Q: What does r2SCAN+rVV10 give for Cu<sub>3</sub>TiTe<sub>3</sub>Se (R3m, No. 160)?
A: The plasma frequency is 2.15 eV, the rms Fermi velocity is 2.05 ×10⁵ m/s, the resistivity times mean free path is 23.8 ×10⁻¹⁶ Ω m², the lowest plasma frequency is 1.94 eV, the highest plasma frequency is 2.52 eV and the resistivity times mean free path along best axis is 17.4 ×10⁻¹⁶ Ω m².

Q: What does r2SCAN+U give for CaFeSn(PO<sub>4</sub>)<sub>3</sub> (R3c, No. 161)?
A: The magnetic moment is 0.00 μB/atom.

Task: estimate the DFT (r2SCAN) result for Ta<sub>4</sub>CoP (P4/mcc, No. 124).
Answer: unscreened plasma energy of free electrons 2.13 eV, least unscreened plasma energy over polarisations 1.97 eV, sunlight absorbed by an opaque piece 42 %, daylight through a 10 nm film 15 % and mean interband ε2 from 800 to 2500 nm 41

Q: What does DFT (r2SCAN) give for Sr<sub>2</sub>Au<sub>3</sub>Sb (Fmmm, No. 69)?
A: The width of hyperbolic range is 0.15 eV and the mean interband ε2 from 800 to 2500 nm is 21.